formula; space group; case; functional; remark; result
wurtzite GaN; P63mc; interstitial W, charge +3, spin 1/2, about Cs symmetry, nucleus: N with 3 Ga at 1.96 to 1.98 Å and 1 W at 1.98 Å, 1.98 Å from the atom with the most spin, mean of 2 alike; HSE06; -; "isotropic ¹⁴N hyperfine coupling a -2.90 MHz; axial ¹⁴N hyperfine coupling b (A∥ = a + 2b) 3.17 MHz; quadrupole coupling eQVzz/h of ¹⁴N 0.98 MHz; field-gradient asymmetry η 0.60; net spin on the atom (in its Voronoi cell) 0.051 electrons; net s spin on the atom (in its PAW sphere) -0.001 electrons"
clean m-HfO₂(1̄11); -; Ga atom (bonded to 3 C, and to O of the surface) of intact adsorbed GaEt3, coverage 0.76 × 10¹⁴ cm⁻²; r2SCAN+rVV10; -; "shortest bond length Ga-C 1.98 Å; longest bond length Ga-C 2.08 Å; bond length Ga-O (to the surface) 1.94 Å; height above the adsorbate-free surface's top heavy atom 1.8 Å"
gas-phase reaction Se(vinyl)2 → SeH(vinyl) + C2H2; -; -; ωB97M(2)//ωB97M-V; not checked against measurements; activation enthalpy at 298 K (one step) 329.0 kJ/mol
dissociation of adsorbed CF₃CHO into adsorbed CF₃CO and H on Rh(211); -; -; harmonic transition-state theory on rev-vdW-DF2; this method missed its lab check on barriers; "log10 of the forward rate constant in s⁻¹ (200 °C) 11.1; log10 of the forward rate constant in s⁻¹ (300 °C) 11.4; log10 of the forward rate constant in s⁻¹ (400 °C) 11.7; log10 of the backward rate constant in s⁻¹ (300 °C, per site at unit coverages) 7.5; log10 of the reaction probability per collision from the gas (300 °C) 0.0"
the reaction MoNF4* → MoNF3* + F* on Mo/N-terminated β-Mo2N(001); -; -; r2SCAN+rVV10//rev-vdW-DF2; this method puts whole depositions too far uphill; reaction energy (each species adsorbed separately) -0.60 eV
rock salt magnesium oxide; -; gold substitutional on magnesium (Au_Mg), [defect] = 1×10²⁰ cm⁻³, q = -1, ignoring scattering from mobile carriers; PBEsol (partly with r2SCAN force constants) + T-matrix and Boltzmann transport; "the same calculation in r2SCAN missed its lab check on dopants that give free carriers; the defect's scattering is probably a little low; may not be converged in the phonon mesh"; "lattice thermal conductivity at 300 K (free paths limited by boundaries to 20 nm) 16.6 W/(m K); lattice thermal conductivity at 300 K (free paths limited by boundaries to 100 nm) 25.4 W/(m K); lattice thermal conductivity at 300 K (free paths limited by boundaries to 1000 nm) 31.8 W/(m K)"
alpha-Al2O3; R-3c; Rh on Al's site; DD-RSH-CAM; -; "distance from the Rh atom to its nearest neighbour, O (charge +4) 1.85 Å; displacement of the Rh atom from the lattice site (charge +4) 0.17 Å; distance from the Rh atom to its nearest neighbour, O (charge +3) 1.85 Å; displacement of the Rh atom from the lattice site (charge +3) 0.15 Å; distance from the Rh atom to its nearest neighbour, O (charge +2) 1.82 Å; displacement of the Rh atom from the lattice site (charge +2) 0.08 Å"
near-interface dangling-bond defect on a Si atom bonded to three C atoms, in SiO₂ on the polar (0001)/(000-1) surfaces of 4H-SiC; -; distance from interface 1 0.8 Å, within 4H-SiC, (0001) Si-face in contact with SiO₂; HSE06; "one site in one model; this method failed its lab check"; "vertical level above valence band of 4H-SiC (charge +1 to 0) 2.40 eV; relaxation energy after the vertical transition (charge +1 to 0) 0.68 eV; vertical level above valence band of 4H-SiC (charge 0 to +1) 0.85 eV; relaxation energy after the vertical transition (charge 0 to +1) 0.87 eV; mass-weighted displacement ΔQ between the charge states (+1/0) 2.0 amu^½ Å"
an O vacancy in amorphous In-Ga-Zn oxide (In:Ga:Zn = 2:1:3); -; 162-atom sample no. 2, Fermi level at the conduction band minimum, against ½O2; r2SCAN; "a learned potential made the glass; not checked against measurements"; "formation energy at the most stable site (charge +2) 1.60 eV; formation energy at the most stable site (charge 0) 2.82 eV"
amorphous indium gallium zinc oxide with an atomic ratio of In:Ga:Zn = 1:1:4; -; O atom (bonded to 1 In and 3 Zn at 1.94 to 2.20 Å) (the lower in coupling of 2 such), defect-free quenched configuration #1; r2SCAN with semicore states; "such values missed their lab check; a learned potential made the glass"; quadrupole coupling C_Q of ¹⁷O -2.17 MHz
a C dangling bond (backed by three Si) near the interface of Al2O3 on 4H-SiC(0001); -; 1.0 Å into the 4H-SiC from interface 2, the C face, (000-1), of 4H-SiC against Al2O3, total charge 0, reaction: C-H → bare C + H in a nearby bond; HISS + transition-state theory with a kT/h prefactor; "one path at one site in one model; the atom ends bonded to another, not bare; the bonds that change differ from those named; the products have a lower arrangement; the same calculation in HSE06 missed its lab check"; "log10 of the zero-point-corrected reverse rate per second (at 125 °C) -5.6; log10 of the zero-point-corrected reverse rate per second (at 400 °C) 2.2"
alpha-Ti; P63/mmc; (10-10) top surface, current in that plane and perpendicular to [-12-10], single crystal with fully diffuse surfaces; PBEsol + a Boltzmann size-effect model; "not checked against measurements; the lattice has imaginary phonons at 295 K in one or more functionals"; "square-wire resistivity at 295 K (5 nm wide) 70.6 μΩ cm; square-wire resistivity at 295 K (10 nm wide) 58.5 μΩ cm; square-wire resistivity at 295 K (20 nm wide) 52.7 μΩ cm"